Simulation summary

[B3LYP-D4/C-PCM with 12 explicit outer waters] aqueous-phase [Co(C3H2O4)(H2O)4]+, octahedral, singlet, ligand bound by 2 carboxyl O; ligand, in any protonation state: malonate (remark: a structure keeps a stray imaginary mode): mean cobalt–carboxyl oxygen bond length = 1.867 Å, average cobalt–water bond length = 1.937 Å, number of H-bonds donated by the solute to the outer waters = 8, number of HOH···solute hydrogen bonds from the outer waters = 4
[B3LYP-D4/C-PCM with 12 explicit outer waters] aqueous [Co(C5H10NO2S)(H2O)3]⁺, octahedral, quartet, ligand bound by 1 amine N, 1 carboxyl O and 1 thioether S; ligand, in any protonation state: L-methioninate: mean cobalt–carboxyl oxygen bond length = 2.114 Å, average Co–N(amine) bond length = 2.137 Å, mean bond length from Co to the ligand's thioether S = 2.553 Å, average cobalt–water bond length = 2.130 Å, number of H-bonds donated by the solute to the outer waters = 6, number of HOH···solute hydrogen bonds from the outer waters = 5